First-principles data

| crystal | system | method | remark | result |
|---|---|---|---|---|
| tetragonal rutile SnO<sub>2</sub> | diffusion of interstitial Au, path: the lowest for long-range travel along one line, charge +1 | r²SCAN | not checked against measurements | migration energy ΔE<sub>m</sub> 0.20 eV; migration volume ΔV<sub>m</sub> = ∂E<sub>m</sub>/∂P -2.8 Å^3; dE_m/dε for in-plane biaxial strain, (001) plane (ε > 0 in tension) 77 meV/%; slope of the hopping barrier versus tensile strain for uniaxial loading along [100] 15 meV/% |
| reaction H2* + O* → OH* + H* on Si-terminated Mo3Si(110) precovered with 14.8 Si per nm² | 1.35 nm² cell | rev-vdW-DF2 | this method missed its lab check on clean surfaces' barriers; the surface itself rearranges; the layer has a lower arrangement that the search missed; the barrier may be too high, as the path starts above the reactants' lowest state; a lower path, on which other bonds change too, may exist | ΔE‡ from the separately adsorbed reactants 2.00 eV; reverse reaction barrier with respect to separately adsorbed products 1.49 eV |
| the reaction Ti(CH3)Cl* → TiCl* + CH3* on Si/Ti-terminated Ti5Si3(0001) | - | harmonic transition-state theory on RPBE//rev-vdW-DF2 | the program warned about an electronic state | log10 of the rate constant of the forward reaction in s⁻¹ at 200 °C 6.0; log10 of the rate constant of the forward reaction in s⁻¹ at 300 °C 7.1; log10 of the rate constant of the forward reaction in s⁻¹ at 400 °C 8.0; log10(k<sub>rev</sub>/s⁻¹) at 300 °C, per site at unit coverages 4.1 |
| GaEt3 adsorbed on Si(111), with one Cl on each top Si atom | coverage 0.87 per nm², intact | r2SCAN+rVV10 | - | q<sub>ads</sub> (Bader, net) 0.01 e; vacuum level shift ΔE<sub>vac</sub> due to adsorption 0.05 eV |
| OH-terminated amorphous HfO<sub>2</sub> (6.7 OH nm⁻²) | band of the torsion of OH bonded to Hf (one mode per cell) at the reacting site before the step O-H* + HfCl4 → O-HfCl3* + HCl, 1.2 nm² cell | GGA-PBEsol | not checked against measurements; one small patch, and a learned potential made the glass | IR intensity per cell from the dynamic dipole normal to the surface 27 km/mol |
| amorphous Ga-Zn oxide (Ga:Zn = 1:1) | O atom (bonded to 2 Ga and 1 Zn; to 3 Ga and 1 Zn without the defect; 2.84 Å from the defect) at an O vacancy (charge +2; the missing O was bonded to 2 Ga and 1 Zn; nearest metals Zn at 2.1 Å, Ga at 2.1 Å, Ga at 2.5 Å, Ga at 3.1 Å and Ga at 3.7 Å) | r²SCAN | such values missed their lab check; a learned potential made the glass; includes a lasting rearrangement of the glass | ¹⁷O NMR quadrupolar coupling parameter C_Q -4.09 MHz; asymmetry η<sub>Q</sub> of the quadrupole coupling tensor 0.80 |
| bare W(110) | band of the skeletal bend at C bonded to three C and Ru (mixed with the rock of CH3 bonded to C; the highest in wavenumber of 3 such; one mode per cell) at the reacting site after the step Ru(dmbd)(CO)3 → Ru(dmbd)(CO)2* + CO* (dmbd = 2,3-dimethylbutadiene), 1.1 nm² cell | rev-vdW-DF2 | such values missed their lab check in r2SCAN+rVV10; the product may have lower forms | harmonic vibrational wavenumber ν̃ 575 1/cm |
| clean Ir(111) | band of the C-C stretch of CH3 bonded to C (mixed with the bend of CH bonded to two C and Ru; one mode per cell) at the reacting site after the step Ru(EtCp)2 → C14H17Ru* + H* (Ru(EtCp)2 dissociates at a C-H bond of an ethyl's CH3), 1.0 nm² cell | rev-vdW-DF2 | not checked against measurements; the product may have lower forms | IR intensity per cell from the dynamic dipole normal to the surface 0.0 km/mol |